Computed values

Within rev-vdW-DF2//r²SCAN+rVV10, the reaction HfCp(NMe2)3 → C11H22HfN3* + H* (by C-H scission; HfCp(NMe2)3 = (cyclopentadienyl)tris(dimethylamido)hafnium) at a full inhibitor layer of butylphosphonic acid (bound by BuPO3H2 → PC4H10O3* + ½ H2; 5.7 per nm²) on clean Ru(0001) surface (A = 1.57 nm² per cell) (remark: not checked against measurements; a surface atom is drawn up, over an unknown barrier; from a constrained structure, not a true saddle; the reference layer relaxed to a lower form) is found to have a ΔE‡ relative to the separated reactants of 8.09 eV, an E_TS − E_IS, with the adsorbed state as initial state (IS) of 8.66 eV and an inhibitor-induced shift in transition-state energy (inhibited minus uninhibited surface, each at its best site) of 10.42 eV. The reaction Mo(CO)6 → Mo(CO)5* + CO at a full inhibitor layer of butanoic acid (bound by nPrCOOH + NH2* → C4H7O2* + NH3; 4.3 per nm²), less one molecule per cell, on amorphous Si3N4 with 4.3 NH2 and 4.3 NH per nm² (1.16 nm² cell) was studied in r²SCAN+rVV10 (remark: not checked against measurements; an unconfirmed saddle; its edge-sharing tetrahedra may be unusually reactive; one patch of a glass that a learned potential made; the slab has a lower form), where its ΔE‡ relative to the separated reactants equals 1.06 eV, its E_TS − E_IS, with the adsorbed state as initial state (IS) equals 1.71 eV and its inhibitor-induced shift in transition-state energy (inhibited minus uninhibited surface, each at its best site) equals 0.52 eV. The reaction O-H* + MoF6 → O-MoF5* + HF at a full inhibitor layer of butylphosphonic acid (bound by BuPO3H2 + OH* → PC4H10O3* + H2O; 3.4 per nm²) on OH-terminated amorphous SiO2 (4.1 OH nm⁻²) (A = 1.45 nm² per cell) was studied in HSE06-D3(BJ)//r²SCAN+rVV10 (remark: not checked against measurements; one patch of a glass that a learned potential made; the slab has a lower form), where its ΔE‡ relative to the separated reactants equals 2.17 eV, its E_TS − E_IS, with the adsorbed state as initial state (IS) equals 2.80 eV, its ΔE_rxn (separated reactants → adsorbed products) equals 1.56 eV and its overall energy change of reaction from isolated reactants to isolated products equals 1.38 eV. The reaction O-H* + SiH(NMe2)3 → O-SiH(NMe2)2* + HNMe2 (first ligand exchange) on hydroxylated α-Al2O3(0001), with 15.3 bridging OH per nm² (1.37 nm² cell) was studied in r²SCAN+rVV10 (remark: this method missed its lab check on barriers), where its ΔE_TS with reactants at infinite separation as reference equals 0.68 eV and its barrier for the back reaction of the adsorbed products equals 1.81 eV.